- metathesis reaction Ti(CH3)Cl3 + SiH2Cl2 → TiHCl3 + SiHCl2CH3 in the gas phase: PBE0-D3(BJ)//ωB97X-D3(BJ) (remark: not checked against measurements) enthalpy barrier at 298 K with respect to the free reactants on the singlet potential energy surface 88.1 kJ mol⁻¹
- gas-phase conversion of IrF6 to Ir(CH3CH2O)F5 via protonolysis by CH3CH2OH with release of HF: PBE0-D3(BJ)//ωB97X-D3(BJ) (remark: the same calculation in ωB97M-V missed its lab check on activation energies; strong spin-orbit coupling is left out) enthalpy change from separated reactants to the quartet-path TS at 298 K 95.5 kJ mol⁻¹
- reaction of Al(CH3)2Cl with Si2Cl6 to form Al(SiCl3)(CH3)2 and SiCl4 in the gas phase: ωB97M-V//ωB97X-D3(BJ) (remark: not checked against measurements) enthalpy barrier at 298 K with respect to the free reactants on the singlet potential energy surface 134.6 kJ mol⁻¹
- gas-phase conversion of SiHClF2 to SiHF3 via protonolysis by HF with release of HCl: CCSD(T)//ωB97X-D3(BJ) (remark: the same calculation in ωB97M-V missed its lab check on activation energies) enthalpy barrier at 298 K with respect to the free reactants on the singlet potential energy surface 107.1 kJ mol⁻¹
- gas-phase conversion of MoBr4 to Mo(OOH)Br3 via protonolysis by H2O2 with release of HBr: PW6B95-D3(BJ)//ωB97X-D3(BJ) (remark: the same calculation in ωB97M-V missed its lab check on activation energies) ΔH‡(298 K) relative to separated reactants on the triplet surface 16.0 kJ mol⁻¹
- Sn(N(CH3)2)4 + Al(CH3)3 → Sn(N(CH3)2)3(CH3) + Al(N(CH3)2)(CH3)2 (gas phase): PBE0-D3(BJ)//ωB97X-D3(BJ) (remark: not checked against measurements) enthalpy barrier at 298 K with respect to the free reactants on the singlet potential energy surface -55.9 kJ mol⁻¹
- the gas-phase ligand exchange Co(CH2CHCH2)(CO)3 + SiH2I2 → CoI(CO)3 + SiH2ICH2CHCH2: PBE0-D3(BJ)//ωB97X-D3(BJ) (remark: not checked against measurements; part of the path wasn't followed, so the barrier may be higher) enthalpy barrier at 298 K with respect to the free reactants on the singlet potential energy surface 96.3 kJ mol⁻¹
- gas-phase conversion of WO2Cl2 to WO2(OOH)Cl via protonolysis by H2O2 with release of HCl: PBE0-D3(BJ)//ωB97X-D3(BJ) (remark: the same calculation in ωB97M-V missed its lab check on activation energies) enthalpy barrier at 298 K with respect to the free reactants on the singlet potential energy surface 35.3 kJ mol⁻¹
- metathesis reaction Si(CH2CH3)(CH3)3 + Zn(C2H5)2 → Si(CH2CH3)2(CH3)2 + Zn(C2H5)(CH3) in the gas phase: r2SCAN-D4//ωB97X-D3(BJ) (remark: not checked against measurements) enthalpy barrier at 298 K with respect to the free reactants on the singlet potential energy surface 190.3 kJ mol⁻¹
- gas-phase reaction of ZrCl4 with (CH3)2NNH2 to form Zr(CH3N(CH3)NH)Cl3 by proton transfer and HCl elimination: PBE0-D3(BJ)//ωB97X-D3(BJ) (remark: the same calculation in ωB97M-V missed its lab check on activation energies; the saddle lies below the separated products) enthalpy barrier at 298 K with respect to the free reactants on the singlet potential energy surface 4.9 kJ mol⁻¹
- gas-phase abstraction Rh(MeCp)(chd) + OH → Rh(cyclo[CH2CHCHCHCHCH])(MeCp) + H2O, chd: 1,3-cyclohexadiene: ωB97M-V//ωB97X-D3(BJ) (remark: this method missed its lab check on activation energies; part of the path wasn't followed, so the barrier may be higher) activation enthalpy at 298 K relative to the separated reactants on the doublet surface -62.8 kJ mol⁻¹
- the gas-phase protolysis NbF5 + CH3CH2OH → Nb(CH3CH2O)F4 + HF: r2SCAN-D4//ωB97X-D3(BJ) (remark: the same calculation in ωB97M-V missed its lab check on activation energies; the saddle lies below the separated products) enthalpy barrier at 298 K with respect to the free reactants on the singlet potential energy surface -16.2 kJ mol⁻¹
- the gas-phase protolysis GeCl2(OCH3)2 + CH3OH → GeCl(OCH3)3 + HCl: PW6B95-D3(BJ)//ωB97X-D3(BJ) (remark: the same calculation in ωB97M-V missed its lab check on activation energies) enthalpy barrier at 298 K with respect to the free reactants on the singlet potential energy surface 55.1 kJ mol⁻¹
- gas-phase addition MoO2(pentane-2,4-dionato)2 + SiH4 → Mo(SiH3O)(pentane-2,4-dionato)2(OH), acac: acetylacetonate: ωB97M-V//ωB97X-D3(BJ) (ωB97X-V for some structures) (remark: not checked against measurements) enthalpy barrier at 298 K with respect to the free reactants on the singlet potential energy surface 138.0 kJ mol⁻¹
- gas-phase ligand exchange Ru(CH3)Cp(CO)2 + SiH3N(CH3)2 → Ru(N(CH3)2)Cp(CO)2 + SiH3CH3: PBE0-D3(BJ)//ωB97X-D3(BJ) (remark: not checked against measurements) enthalpy barrier at 298 K with respect to the free reactants on the singlet potential energy surface 235.6 kJ mol⁻¹
- the gas-phase abstraction SiH(CH3)3 + NH2 → Si(CH3)3 + NH3: ωB97M-V//ωB97X-D3(BJ) (remark: this method missed its lab check on activation energies) activation enthalpy at 298 K relative to the separated reactants on the doublet surface 18.6 kJ mol⁻¹